DFT results

Task: estimate the r2SCAN result for a neutral sulfur monovacancy (VS) in Cu₂MgSiS₄ in Pmn2₁, no. 31 (2a position, fractional coordinates 0, 0.36, 0.89, sulfur-rich environment).
Answer: formation energy 3.28 eV

Q: What does r2SCAN+rVV10 with HSE06 band edges give for hafnium-site vanadium in Tl₂HfSe₃ (thallium hafnium selenide) in P2₁/m, no. 11 (remark: further charges may be stable)?
A: The zero phonon line (electron capture at charge -1) is 0.59 eV, the relaxation energy (electron capture at charge -1) is 0.31 eV, the mean phonon energy (electron capture at charge -1) is 19 meV, the lower bound on the Huang Rhys factor (electron capture at charge -1) is 16.1 and the classical barrier to nonradiative capture (electron capture at charge -1) is 0.07 eV.